Simulation summary

[HSE06 hybrid DFT] near-interfacial O vacancy in the HfO2/GaAs(001) heterostructure (Ga-terminated substrate), 4.4 Å into the amorphous HfO2 from interface 2, the lower cation-terminated (001) face of GaAs against HfO2, at a site bonded to 3 Hf (remark: one site in one model; one charge is only metastable; a lower structure may be missing; this method missed its lab check; includes rebonding): vertical level above valence band of GaAs (charge +1 to +2) = 0.24 eV, relaxation energy after the vertical transition (charge +1 to +2) = 1.34 eV, mass-weighted displacement ΔQ between the charge states (+2/+1) = 7.4 amu^½ Å
[HSE06 hybrid DFT] As vacancy near the interface of Al2O3 on As-terminated GaAs(001), 0.7 Å into the GaAs from interface 1, the upper As-terminated (001) face of GaAs against Al2O3, at a site bonded to 2 Al + 2 Ga (remark: one site in one model; includes a wider rearrangement of the stack; the defect moves or rebonds away from this site; this method missed its lab check; includes rebonding): vertical level above valence band of GaAs (charge 0 to -1) = 0.74 eV, relaxation energy after the vertical transition (charge 0 to -1) = 0.36 eV, vertical level above valence band of GaAs (charge -1 to 0) = 0.06 eV, relaxation energy after the vertical transition (charge -1 to 0) = 0.32 eV, mass-weighted displacement ΔQ between the charge states (0/-1) = 5.2 amu^½ Å